Relaxed structures from a DFT study of a free-standing (100) film of 6 cation layers cut from polar orthorhombic (Pca21) ZrO2; polar axis c, 1×2 cell, bare, doped with 1 Sn for Zr per 51 Å² cell

They can include metastable forms, forms that only their symmetry keeps from distorting, and reference structures, such as a clean host or a free molecule. Many lattices were held, and may come from another functional. Learned potentials proposed many of the starting structures, and made any amorphous part.

A film (48 O, 1 Sn and 23 Zr atoms), relaxed in r2SCAN+rVV10:
72
Lattice="5.0622 0 0 0 10.1693 0 0 0 29.3" pbc="T T F"
O 2.483 2.509 6.981
O 2.48 7.59 6.985
O 5.057 0.1 7.127
O 5.055 5.183 7.136
Zr 1.283 3.789 7.916
Zr 1.28 8.875 7.914
Zr 3.747 1.298 8.053
Zr 3.744 6.383 8.058
O 4.867 2.812 8.797
O 4.863 7.898 8.793
O 2.428 5.066 9.003
O 2.431 10.151 8.994
O 2.425 2.534 9.589
O 2.424 7.618 9.595
O 4.846 0.331 9.842
O 4.842 5.42 9.854
Zr 3.733 3.799 10.53
Zr 3.736 8.884 10.527
Zr 1.307 1.269 10.777
Zr 1.307 6.353 10.786
O 0.257 2.948 11.446
O 0.261 8.035 11.443
O 2.656 5.076 11.773
O 2.657 10.162 11.759
O 2.666 2.539 12.187
O 2.668 7.622 12.198
O 0.263 0.425 12.53
O 0.262 5.514 12.548
Zr 1.326 3.798 13.176
Zr 1.325 8.882 13.174
Zr 3.728 1.265 13.448
Zr 3.72 6.344 13.467
O 4.77 2.989 14.09
O 4.772 8.065 14.087
O 2.377 0 14.438
O 2.368 5.083 14.466
O 2.373 2.546 14.822
O 2.372 7.623 14.845
O 4.776 0.433 15.188
O 4.764 5.535 15.221
Zr 3.71 3.81 15.836
Zr 3.73 8.883 15.829
Zr 1.332 1.252 16.086
Zr 1.321 6.347 16.136
O 0.241 2.954 16.751
O 0.27 8.065 16.763
O 2.677 0.005 17.055
O 2.653 5.076 17.114
O 2.637 2.527 17.512
O 2.662 7.616 17.556
O 0.295 0.42 17.834
O 0.249 5.485 17.868
Zr 1.271 3.784 18.501
Zr 1.319 8.92 18.524
Zr 3.756 1.256 18.724
Zr 3.72 6.322 18.797
O 4.749 2.934 19.428
O 4.911 7.903 19.48
O 2.65 10.008 19.616
O 2.409 5.014 19.713
O 2.354 2.439 20.293
O 2.505 7.543 20.356
O 5.037 0.244 20.452
O 4.82 5.352 20.55
Zr 3.679 3.824 21.217
Zr 3.818 8.933 21.199
Zr 1.265 6.328 21.391
Sn 1.258 1.287 21.515
O 5.008 2.621 22.186
O 0.038 7.745 22.192
O 2.548 0.012 22.281
O 2.433 4.995 22.319

A film (48 O, 1 Sn and 23 Zr atoms), relaxed in r2SCAN+rVV10:
72
Lattice="5.0622 0 0 0 10.1693 0 0 0 29.1" pbc="T T F"
O 5.057 0.092 7.006
O 2.526 2.635 7.013
O 5.055 5.173 7.012
O 2.523 7.715 7.006
Zr 1.26 8.989 7.948
Zr 3.793 1.362 7.951
Zr 1.26 3.904 7.956
Zr 3.789 6.446 7.951
O 2.526 0.09 8.886
O 5.057 2.633 8.895
O 2.523 5.177 8.895
O 5.054 7.719 8.885
O 5.057 0.091 9.622
O 2.525 2.634 9.632
O 5.054 5.176 9.632
O 2.522 7.719 9.623
Zr 1.256 1.362 10.602
Zr 3.789 3.906 10.607
Zr 1.26 6.448 10.602
Zr 3.789 8.99 10.596
O 2.525 0.092 11.594
O 5.056 2.635 11.606
O 2.523 5.175 11.606
O 5.053 7.719 11.594
O 5.057 0.094 12.217
O 2.524 2.633 12.232
O 5.054 5.176 12.232
O 2.521 7.715 12.217
Zr 3.793 1.36 13.231
Zr 1.256 3.903 13.235
Zr 3.781 6.446 13.231
Zr 1.256 8.988 13.226
O 2.537 0.078 14.233
O 5.04 7.726 14.232
O 5.059 2.632 14.253
O 2.52 5.172 14.253
O 0.001 0.092 14.83
O 2.513 7.71 14.83
O 2.528 2.629 14.853
O 5.05 5.173 14.852
Zr 1.244 1.375 15.847
Zr 1.273 6.428 15.847
Zr 3.789 8.986 15.838
Zr 3.79 3.901 15.881
O 2.499 0.091 16.838
O 0.01 7.704 16.838
O 5.037 2.604 16.877
O 2.537 5.192 16.876
O 4.992 0.043 17.473
O 2.517 2.658 17.504
O 5.055 5.136 17.505
O 2.577 7.75 17.471
Zr 1.252 8.979 18.445
Zr 3.741 1.322 18.471
Zr 1.252 3.894 18.544
Zr 3.826 6.467 18.47
O 2.269 0.275 19.396
O 0.238 7.513 19.395
O 5.046 2.545 19.47
O 2.523 5.243 19.468
O 4.878 0.001 20.199
O 2.455 2.709 20.25
O 2.692 7.786 20.199
O 0.053 5.077 20.251
Zr 1.177 1.336 21.061
Zr 1.332 6.449 21.061
Zr 3.786 3.892 21.185
Sn 3.786 8.977 21.354
O 2.442 0.07 22.083
O 5.003 2.561 22.094
O 2.568 5.224 22.093
O 0.067 7.715 22.083

A film (48 O, 1 Sn and 23 Zr atoms), relaxed in r2SCAN+rVV10:
72
Lattice="5.0622 0 0 0 10.1693 0 0 0 29.4" pbc="T T F"
O 2.481 2.518 7.024
O 2.478 7.599 7.029
O 5.055 0.108 7.172
O 5.055 5.193 7.178
Zr 1.281 3.798 7.959
Zr 1.279 8.884 7.958
Zr 3.744 1.307 8.097
Zr 3.743 6.391 8.102
O 4.863 2.822 8.837
O 4.861 7.909 8.837
O 2.427 5.075 9.047
O 2.427 10.16 9.04
O 2.423 2.542 9.631
O 2.423 7.627 9.64
O 4.841 0.342 9.888
O 4.842 5.429 9.896
Zr 3.732 3.807 10.571
Zr 3.735 8.891 10.572
Zr 1.306 1.277 10.82
Zr 1.308 6.36 10.83
O 0.258 2.959 11.485
O 0.261 8.044 11.485
O 2.656 0.001 11.805
O 2.659 5.085 11.817
O 2.664 2.548 12.227
O 2.666 7.629 12.246
O 0.263 0.433 12.576
O 0.265 5.525 12.59
Zr 1.326 3.808 13.219
Zr 1.322 8.888 13.217
Zr 3.72 1.271 13.487
Zr 3.724 6.353 13.516
O 4.775 2.988 14.124
O 4.762 8.087 14.126
O 2.368 0.006 14.488
O 2.373 5.086 14.513
O 2.381 2.547 14.863
O 2.375 7.626 14.905
O 4.757 0.454 15.235
O 4.776 5.534 15.251
Zr 3.726 3.808 15.883
Zr 3.719 8.906 15.865
Zr 1.315 1.285 16.133
Zr 1.34 6.31 16.187
O 0.284 2.991 16.766
O 0.248 8.042 16.782
O 2.615 10.149 17.124
O 2.694 5.077 17.154
O 2.657 2.508 17.57
O 2.638 7.604 17.651
O 0.203 0.409 17.86
O 0.277 5.478 17.902
Sn 1.256 8.923 18.427
Zr 1.296 3.789 18.566
Zr 3.681 1.196 18.845
Zr 3.762 6.32 18.875
O 4.839 2.823 19.459
O 5.002 7.906 19.537
O 2.473 4.974 19.75
O 2.372 9.989 19.734
O 2.457 2.398 20.348
O 2.668 7.4 20.517
O 4.803 0.263 20.551
O 4.915 5.278 20.555
Zr 3.783 3.754 21.279
Zr 3.827 8.839 21.342
Zr 1.294 1.141 21.43
Zr 1.34 6.245 21.471
O 0.044 2.569 22.201
O 0.113 7.675 22.269
O 2.515 4.915 22.376
O 2.517 10.055 22.364

A film (48 O, 1 Sn and 23 Zr atoms), relaxed in r2SCAN+rVV10:
72
Lattice="5.0622 0 0 0 10.1693 0 0 0 29.4" pbc="T T F"
O 2.485 2.456 7.02
O 2.499 7.56 7.023
O 5.061 0.049 7.175
O 0.006 5.143 7.153
Zr 1.287 3.748 7.946
Zr 1.293 8.833 7.96
Zr 3.752 1.255 8.095
Zr 3.762 6.34 8.086
O 4.869 2.77 8.826
O 4.888 7.843 8.851
O 2.445 5.024 9.011
O 2.437 10.111 9.045
O 2.428 2.494 9.631
O 2.441 7.577 9.633
O 4.855 0.288 9.891
O 4.862 5.361 9.864
Zr 3.74 3.76 10.56
Zr 3.742 8.846 10.573
Zr 1.317 1.227 10.823
Zr 1.3 6.321 10.807
O 0.253 2.893 11.483
O 0.255 7.988 11.505
O 2.65 5.045 11.769
O 2.667 10.127 11.811
O 2.669 2.502 12.236
O 2.67 7.596 12.235
O 0.248 5.452 12.548
O 0.27 0.383 12.588
Zr 1.322 3.759 13.205
Zr 1.345 8.855 13.229
Zr 3.736 1.234 13.503
Zr 3.727 6.309 13.472
O 4.775 2.945 14.137
O 4.822 7.997 14.161
O 2.373 5.061 14.428
O 2.404 10.131 14.506
O 2.372 2.509 14.887
O 2.412 7.594 14.884
O 4.8 0.393 15.247
O 4.758 5.479 15.217
Zr 3.713 3.785 15.878
Zr 3.77 8.843 15.878
Zr 1.289 6.327 16.114
Zr 1.341 1.221 16.17
O 0.21 2.882 16.832
O 0.349 8.075 16.817
O 2.468 4.953 17.012
O 2.701 10.114 17.142
O 2.631 2.492 17.586
O 2.749 7.536 17.599
O 0.13 5.461 17.844
O 0.301 0.373 17.918
Zr 1.306 3.841 18.52
Zr 1.409 8.896 18.554
Zr 3.792 1.285 18.789
Sn 3.823 6.424 18.924
O 4.862 2.889 19.515
O 4.982 7.941 19.559
O 2.481 5.134 19.659
O 2.491 0.025 19.752
O 2.432 2.591 20.341
O 2.527 7.664 20.377
O 4.921 5.376 20.548
O 4.921 0.297 20.563
Zr 3.769 3.87 21.268
Zr 3.786 9.009 21.34
Zr 1.306 1.318 21.431
Zr 1.298 6.421 21.42
O 0.001 2.678 22.226
O 2.488 5.102 22.308
O 0.042 7.792 22.259
O 2.518 0.044 22.38

A film (48 O, 1 Sn and 23 Zr atoms), relaxed in r2SCAN+rVV10:
72
Lattice="5.0622 0 0 0 10.1693 0 0 0 29.4" pbc="T T F"
O 2.489 2.552 7.029
O 2.5 7.645 7.013
O 0.009 5.229 7.149
O 0.003 0.142 7.169
Zr 1.288 3.842 7.952
Zr 1.298 8.923 7.95
Zr 3.757 1.343 8.096
Zr 3.764 6.43 8.079
O 4.876 2.855 8.829
O 4.89 7.933 8.831
O 2.442 0.029 9.041
O 2.449 5.116 9.021
O 2.44 2.577 9.647
O 2.446 7.667 9.621
O 4.862 0.374 9.884
O 4.87 5.444 9.858
Zr 3.756 3.843 10.563
Zr 3.748 8.933 10.566
Zr 1.318 1.309 10.832
Zr 1.321 6.397 10.794
O 0.271 2.987 11.482
O 0.251 8.052 11.481
O 2.664 0.031 11.815
O 2.671 5.122 11.778
O 2.66 7.666 12.218
O 2.669 2.573 12.274
O 0.277 5.537 12.543
O 0.257 0.452 12.572
Zr 1.335 3.848 13.206
Zr 1.331 8.922 13.223
Zr 3.718 1.263 13.53
Zr 3.749 6.412 13.453
O 4.814 2.982 14.123
O 4.777 8.101 14.109
O 2.353 0.029 14.508
O 2.442 5.105 14.46
O 2.399 7.636 14.873
O 2.419 2.562 14.98
O 4.766 0.437 15.242
O 4.851 5.532 15.183
Sn 3.798 3.873 15.756
Zr 3.754 8.892 15.899
Zr 1.304 1.257 16.22
Zr 1.398 6.306 16.156
O 0.278 7.991 16.761
O 0.105 2.916 16.853
O 2.724 4.94 17.11
O 2.614 10.084 17.143
O 2.664 7.519 17.571
O 2.414 2.358 17.773
O 0.176 0.278 17.874
O 0.318 5.481 17.858
Zr 1.282 8.813 18.542
Zr 1.211 3.769 18.615
Zr 3.684 1.166 18.85
Zr 3.744 6.235 18.803
O 4.846 7.848 19.481
O 4.831 2.73 19.551
O 2.476 4.939 19.743
O 2.393 10.039 19.766
O 2.443 7.473 20.325
O 2.455 2.382 20.499
O 4.944 5.179 20.474
O 4.844 0.153 20.572
Zr 3.777 3.71 21.325
Zr 3.743 8.791 21.288
Zr 1.304 6.207 21.414
Zr 1.273 1.1 21.488
O 5.052 7.568 22.193
O 0.01 2.518 22.274
O 2.532 4.971 22.364
O 2.468 9.949 22.387

A film (48 O, 1 Sn and 23 Zr atoms), relaxed in r2SCAN+rVV10:
72
Lattice="5.0622 0 0 0 10.1693 0 0 0 29.4" pbc="T T F"
O 2.477 2.536 7.049
O 2.513 7.663 7.022
O 0.009 5.225 7.139
O 5.057 0.132 7.177
Zr 1.279 3.841 7.957
Zr 1.3 8.932 7.96
Zr 3.757 1.339 8.113
Zr 3.771 6.431 8.074
O 4.865 2.86 8.834
O 4.93 7.902 8.852
O 2.452 5.118 9.004
O 2.444 0.028 9.065
O 2.48 7.662 9.629
O 2.435 2.577 9.678
O 4.872 5.431 9.846
O 4.876 0.362 9.883
Zr 3.744 3.858 10.565
Zr 3.755 8.938 10.592
Zr 1.302 6.432 10.773
Zr 1.331 1.281 10.858
O 0.223 2.944 11.493
O 0.267 8.063 11.485
O 2.698 0.039 11.826
O 2.606 5.115 11.767
O 2.659 7.649 12.247
O 2.631 2.577 12.336
O 0.193 5.513 12.52
O 0.283 0.419 12.577
Sn 1.267 3.879 13.113
Zr 1.315 8.894 13.257
Zr 3.673 6.328 13.508
Zr 3.762 1.277 13.551
O 4.778 8.016 14.123
O 4.933 2.945 14.192
O 2.331 4.973 14.469
O 2.439 10.111 14.502
O 2.383 7.558 14.893
O 2.606 2.403 15.042
O 4.862 0.34 15.23
O 4.732 5.525 15.23
Zr 3.803 3.775 15.938
Zr 3.754 8.838 15.882
Zr 1.377 1.214 16.183
Zr 1.319 6.279 16.164
O 0.27 7.976 16.815
O 0.301 2.884 16.853
O 2.659 5.028 17.14
O 2.709 10.111 17.153
O 2.667 7.558 17.58
O 2.687 2.489 17.676
O 0.29 0.332 17.905
O 0.237 5.386 17.861
Zr 1.333 3.757 18.602
Zr 1.338 8.843 18.573
Zr 3.78 1.193 18.843
Zr 3.759 6.292 18.81
O 4.887 7.882 19.503
O 4.917 2.773 19.553
O 2.476 5.019 19.756
O 2.465 10.096 19.765
O 2.492 2.46 20.411
O 2.469 7.547 20.352
O 4.934 5.267 20.529
O 4.913 0.19 20.571
Zr 3.808 3.774 21.318
Zr 3.784 8.856 21.304
Zr 1.326 6.266 21.434
Zr 1.321 1.185 21.456
O 0.028 7.643 22.221
O 0.044 2.575 22.26
O 2.541 5 22.369
O 2.52 10.058 22.378

A film (48 O, 1 Sn and 23 Zr atoms), relaxed in r2SCAN+rVV10:
72
Lattice="5.0622 0 0 0 10.1693 0 0 0 29.5" pbc="T T F"
O 2.645 1.736 6.993
O 2.646 6.824 6.983
O 0.144 4.445 7.174
O 0.144 9.533 7.178
Zr 1.393 2.988 7.9
Zr 1.396 8.072 7.895
Zr 3.898 0.565 8.1
Zr 3.896 5.648 8.092
O 2.635 4.231 8.756
O 2.634 9.318 8.76
O 5.015 2.085 9.038
O 5.015 7.168 9.031
O 2.474 1.79 9.632
O 2.473 6.874 9.615
O 4.857 4.753 9.919
O 4.861 9.838 9.926
Zr 3.604 3.243 10.538
Zr 3.598 8.33 10.529
Zr 1.058 0.923 10.866
Zr 1.057 6.008 10.85
O 2.323 4.5 11.427
O 2.338 9.596 11.443
O 5.047 2.459 11.824
O 5.049 7.549 11.816
O 2.523 2.084 12.292
O 2.526 7.173 12.254
O 0.172 5.13 12.635
O 0.172 0.038 12.651
Zr 1.436 3.607 13.207
Zr 1.452 8.689 13.221
Zr 3.988 6.436 13.548
Zr 3.973 1.298 13.589
O 2.73 4.871 14.092
O 2.709 9.952 14.137
O 5.06 2.846 14.539
O 0.02 7.917 14.53
O 2.541 7.523 14.943
O 2.522 2.462 15.01
O 4.861 0.412 15.347
O 4.875 5.516 15.322
Sn 3.64 4.006 15.795
Zr 3.604 9.058 15.929
Zr 1.032 1.696 16.319
Zr 1.105 6.729 16.273
O 2.292 0.118 16.831
O 2.325 5.114 16.829
O 4.825 3.155 17.206
O 5.034 8.233 17.201
O 2.508 7.862 17.66
O 2.281 2.673 17.84
O 0.097 0.722 18.035
O 0.185 5.836 18.016
Zr 1.394 9.399 18.616
Zr 1.392 4.322 18.671
Zr 3.946 7.059 18.944
Zr 3.875 1.98 18.965
O 2.645 0.451 19.588
O 2.715 5.535 19.562
O 5.047 3.413 19.871
O 0.001 8.511 19.855
O 2.528 8.198 20.445
O 2.521 3.143 20.526
O 4.874 0.98 20.728
O 4.949 6.044 20.698
Zr 3.664 4.65 21.409
Zr 3.632 9.721 21.396
Zr 1.073 2.204 21.601
Zr 1.093 7.305 21.589
O 2.311 0.734 22.324
O 2.362 5.872 22.317
O 4.913 3.477 22.517
O 4.888 8.543 22.493
